MACE-MPA-0 (machine-learned potential) predicts that Fe substituting for Ga in GaAlN2 (Pmc21) (1 in 8) has a substitution energy of 2.35 eV.
GGA-PBEsol gives V substituting for Ti in HfTiC (Cmmm) (1 in 8) a substitution energy of 0.32 eV.
GGA-PBE predicts that Sn_Al (5-fold site) in Al2SiO5 (Pnnm) (1/8 substitution) (remark: doubtful) has a substitution energy of 6.48 eV.
GGA-PBEsol predicts that Cd substituting for Au (next to 4 Bi and 8 Pd) in Pd6Au3In2Bi (Fmmm) (1 in 6) has a substitution energy of -0.15 eV.
MACE-MPA-0 (machine-learned potential) predicts that As substituting for S in SnPtSSe3 (P3m1) (1 in 4) (remark: doubtful: it includes the strain energy of another functional's geometry) has a substitution energy of 1.27 eV.
PET-OMAD-S+D3(BJ) (machine-learned potential) gives Sb_Se in TeSe (P3221) (+1.6% biaxial strain in the (0001) plane, 1/12 doping) a substitution energy of -0.18 eV.
MACE-MPA-0 (machine-learned potential) predicts that a vanadium-on-Ti substitution in hexagonal titanium diboride (1/8 substitution) has a substitution energy of 0.91 eV.
GGA-PBE predicts that N_O (next to 1 Zr) in Pb2ZrTiO6 (PZT 50/50) (Pm) (1/18 substitution) has a substitution energy of 5.03 eV.
GGA-PBEsol gives Si_B in BAl3P2As2 (P3m1) (1/4 substitution) a substitution energy of -0.74 eV.
r²SCAN predicts that Al_Ga (next to 3 As and 1 Sb) in CuPt-ordered Ga2AsSb (1/14 substitution) has a substitution energy of -0.25 eV.
r2SCAN+D3(BJ)-ATM+SOC gives Sr substituting for K in K2SbNbO6 (Pmm2) (1 in 8) (remark: doubtful: it includes the strain energy of another functional's geometry) a substitution energy of -2.72 eV.
optB88-vdW gives La_Cd in CdZnO2 (P3m1) (1/9 substitution) a substitution energy of -4.98 eV.
r²SCAN predicts that Ga substituting for Ge (4-fold site) in gamma-Ge3N4 (Fd-3m) (1 in 12) (remark: doubtful: it includes the strain energy of another functional's geometry) has a substitution energy of 0.71 eV.
GGA-PBE predicts that C_N (next to 3 Mg and 2 Sn) in MgSnN2 (magnesium tin nitride) (P-6m2) (1/16 substitution) has a substitution energy of 3.85 eV.
PET-OMat-S (machine-learned potential) predicts that Sn_Ge in Ge (germanium) (P-3m1) (1/36 substitution) has a substitution energy of 0.22 eV.
DFT-LDA gives Lu_La in LaPd2In (P63/mmc) (1/8 substitution) (remark: doubtful: it includes the strain energy of another functional's geometry) a substitution energy of 0.02 eV.
SevenNet-l3i5 (machine-learned potential) gives Pb_Sb (5-fold site) in SrCu2Sb2 (Cmme) (1/12 substitution) a substitution energy of 0.65 eV.
PET-OMAD-S (machine-learned potential) gives Al_Ge in GeSi3 (Amm2) (+0.75% biaxial strain in the (11-20) plane, 1/8 doping) a substitution energy of 0.72 eV.
GGA-PBEsol gives O_N (next to 3 Sc and 3 Y) in YSc2N3 (P-3m1) (1/12 substitution) a substitution energy of -3.24 eV.
PET-OMat-S (machine-learned potential) gives Mn_Sc in a sheet of ScBiSb2Se6 (1/4 substitution) a substitution energy of 3.33 eV.
GGA-PBEsol predicts that Co_Pd in LiPd2Sn (Fm-3m) (1/16 substitution) has a substitution energy of 1.41 eV.
MACE-MPA-0 (machine-learned potential) predicts that S substituting for Se (next to 1 Pt and 2 Ti) in TiPtSe2Te2 (Pm) (1 in 8) (remark: doubtful: it includes the strain energy of another functional's geometry) has a substitution energy of -0.15 eV.
r²SCAN predicts that Cl_S (next to 4 Zn) in MgZnSSe (P3m1) (1/12 substitution) (remark: doubtful: it includes the strain energy of another functional's geometry) has a substitution energy of 1.58 eV.
GGA-PBE gives As substituting for Se in PdSe2 (Pa-3) (1 in 16) a substitution energy of -0.27 eV.
GGA-PBE predicts that Ag substituting for Ni (site 1 of 2) in CoNi3Si8 (Cmmm) (1 in 6) has a substitution energy of 3.40 eV.
GGA-PBEsol predicts that Mn_Co in YCo2B2 (I4/mmm) (1/10 substitution) has a substitution energy of 0.66 eV.
PET-MAD-S 1.6 (machine-learned potential) gives Nb_Zr in WZrSeTe3 (P3m1) (1/4 substitution) (remark: doubtful: it includes the strain energy of another functional's geometry) a substitution energy of 1.25 eV.
r2SCAN+rVV10 predicts that W_Cr in Rb3Cr2Cl9 (P63/mmc) (1/4 substitution) (remark: doubtful) has a substitution energy of 2.58 eV.
PET-OMAD-S (machine-learned potential) gives As substituting for Te (next to 3 In and 3 Sb) in a sheet of InSbTe3 (1 in 12) a substitution energy of 0.83 eV.
BLYP predicts that Sb substituting for Nb in TaNb2C3 (P-3m1) (1 in 8) (remark: doubtful: it includes the strain energy of another functional's geometry) has a substitution energy of 6.66 eV.
GGA-PBEsol gives F_O (next to 1 Hf and 2 W) in HfW2TiO8 (Cmmm) (1/16 substitution) a substitution energy of 0.02 eV.
PBE+D3(BJ) gives As substituting for S (3-fold site) in Sb2S3 (C2/m) (1 in 18) a substitution energy of 1.29 eV.